Calculated properties

We ran a mean-field microkinetic model on RPBE//rev-vdW-DF2 (worse than guessing on published processes) on ABC-type thermal ALD of CoSi2 (A = Co(acac)2, B = Si2Cl6, C = H2) on the Co,Si-terminated CoSi2(110) surface (doses: 10 Pa for 2 s then 100 Pa for 10 s then 100 Pa for 10 s, with 5 s purges, acac: acetylacetonate) (remark: this model missed its lab check; the model has no sink for the precursor's carbon, so any that stays limits growth; some by-products' volatility is assumed; saturation is unsure, as dense layers rebuild the surface; no growth of CoSi2; that may be false, as this functional puts deposition too far uphill) and found that its net Co deposition per ALD cycle at 400 °C is 0.00 atoms/nm² and its net Si deposition per ALD cycle at 400 °C is 0.00 atoms/nm².

We ran PBEsol on the band of the rock of NH2 bonded to Si (4 modes per cell) at the reacting site after the step N-H* + SiMe3(NMe2) → N-SiMe3* + HNMe2 on a-Si3N4 with NH2 and NH surface densities of 4.3 and 4.3 nm⁻² (1.2 nm² cell) (remark: not checked against measurements; one small patch, and a learned potential made the glass; the product may have lower forms) and found that its IIR per cell (E ⊥ surface) is 1.8 km/mol.

When an O atom (bonded to 2 In and 1 Ga; 3.66 Å from the defect) at interstitial H (charge -1; as a hydroxyl; nearest metals Ga at 2.4 Å, Zn at 2.4 Å, In at 2.7 Å, Ga at 3.0 Å and Ga at 3.0 Å) in amorphous In-Ga-Zn-O (In:Ga:Zn = 1:3:2) is calculated with r2SCAN (remark: such values missed their lab check; a learned potential made the glass; metals trap two of the electrons, and in HSE06 such forms are almost never as stable as charge +1), the ¹⁷O quadrupole coupling C_Q (eQV_zz/h) is 6.26 MHz and the quadrupolar asymmetry is 0.46.

When vacancy-assisted Ni migration in RhAl (rhodium aluminide) (Pm-3m) (on Al's site, paired with a vacancy of Al, rich limits set by the pure elements or spontaneous vacancies, ignoring other compounds) is calculated with RPBE on r²SCAN geometries (remark: the same calculation in r2SCAN missed its lab check; diffusion in real samples may be far faster), the activation energy of diffusion with equilibrium vacancies, Rh-rich is 2.73 eV and the activation energy of diffusion with equilibrium vacancies, Al-rich is 4.31 eV.